Simulation summary

Within r2SCAN+rVV10, a Sn atom (bonded to 4 N, and to O of the surface) of intact adsorbed Sn(NMe2)4 on clean (100)-oriented MgO surface (at a coverage of 0.71/nm²) is found to have a smallest bonded Sn–N distance of 2.10 angstrom, a d_max(Sn–N) of 2.15 angstrom, an adsorbate–substrate bond distance d(Sn–O) of 2.25 angstrom and a perpendicular height above the outermost heavy atom of the adsorbate-free substrate of 2.6 angstrom.